First-principles data

rev-vdW-DF2 predicts that the reaction SiH3N(CH3)2* → N(CH3)2* + SiH3* on Ni/Si-terminated NiSi(111) precovered with 3.5 N(CH3)2 per nm² (slab area 1.16 × 10⁻¹⁴ cm² per cell) (remark: the barrier may be far too high, as the path may not begin at the reactant's lowest pose; the layer rearranges into a higher form than its reference, and a lower one may exist; getting through the layer probably has a higher barrier) has a N-Si distance in the transition state (breaking bond) of 2.67 Å, a magnitude of the transition state's imaginary frequency (rigid slab) of 81 cm-1, a net Bader charge on the adsorbate in the transition state of -0.81 e and a zero-point correction to the forward barrier of 0.01 eV.
rev-vdW-DF2 gives SiClN(CH3)2* → N(CH3)2* + SiCl* on Co/Si-terminated CoSi2(110) a N-Si distance in the transition state (breaking bond) of 2.81 Å, a magnitude of the transition state's imaginary frequency (rigid slab) of 54 cm-1, a net Bader charge on the adsorbate in the transition state of -0.61 e and a zero-point correction to the forward barrier of -0.03 eV.